When tricarbonyl(trimethylenemethane)ruthenium adsorbed on a full inhibitor layer of pyridine (bound by pyridine → C5H4N* + ½ H2; 4.6 per nm²) on bare Mo(110) (1.54 nm² cell) is calculated with rev-vdW-DF2//r²SCAN+rVV10 (remark: not checked against measurements), the energy change on adsorption of the intact molecule (negative if bound) is -0.42 eV.
When bis(ethylcyclopentadienyl)ruthenium adsorbed on a full inhibitor layer of acetic acid (bound by AcOH → C2H3O2* + ½ H2; 7.6 per nm²) on clean (0001) facet of Ru (1.57 nm² supercell) is calculated with r²SCAN+rVV10 (remark: not checked against measurements), the energy change on adsorption of the intact molecule (negative if bound) is -0.53 eV.
We ran r²SCAN+rVV10 on RuO4 adsorbed on a full inhibitor layer of butanoic acid (bound by nPrCOOH → C4H7O2* + ½ H2; 6.1 per nm²) on clean (111) facet of Cu (1.48 nm² supercell) (remark: not checked against measurements; it binds more strongly between the inhibitors; the adsorbed precursor is ionized, so this holds only at about one per cell) and found that its energy change on adsorption of the intact molecule (negative if bound) is -0.77 eV.
We ran r²SCAN+rVV10 on (cyclopentadienyl)tris(dimethylamido)hafnium adsorbed on a full inhibitor layer of CF3COOH (bound by CF3COOH + NH2* → C2O2F3* + NH3; 3.4 per nm²) on amorphous Si3N4 surface with 4.3 NH2 nm⁻² and 4.3 NH nm⁻² (1.16 nm² supercell) (remark: not checked against measurements; one patch of a glass that a learned potential made; the slab has a lower form) and found that its energy change on adsorption of the intact molecule (negative if bound) is -0.84 eV.